Simulation summary

According to r2SCAN ΔSCF on HSE06 geometries, a Si atom (bonded to 3 Si at 2.35 to 2.40 Å; 0.0 Å from the defect's centre; 0.4 Å into the Si from the interface) at a Si dangling bond (backed by three Si, a model of the Pb1 centre) (charge -1; 0.4 Å into the Si from the interface) in a stack of SiO2 on Si(001) (remark: atoms' shifts narrowly missed their lab check; one small model of the interface; the frozen core made Si's shifts 12% too large in test molecules) has a core-level Si 2p binding-energy shift (relative to the mean line inside the Si without the defect) of -1.47 eV.